## amorphous InGaZnO4 of low density (5.24 g/cm³), In atom (bonded to 5 O at 2.07 to 2.29 Å), defect-free, quenched sample 5
r2SCAN results
remark: such values missed their lab check, which had only other elements; a learned potential made the glass
¹¹⁵In NMR quadrupolar coupling parameter C_Q: -174 MHz
asymmetry parameter η of the electric field gradient tensor: 0.41